a slab model of the orthorhombic Pca21 HfO$_2$ (001) surface (free-standing, 6 cation layers) (polar direction c, 1×2 lateral cell, positive face capped with 2 OH⁻ and negative face with 2 H⁺, 1 Mg atoms on the Hf sublattice and 1 vacant O site per 52 Å² cell, dopants confined to the outermost cation layer of the negative-polarity face) was studied in one-shot HSE06 on r²SCAN+rVV10 orbitals and geometries (remark: not checked against measurements), where its solution energy (taking up rock-salt MgO and giving off monoclinic HfO2) equals -0.280 eV per Mg.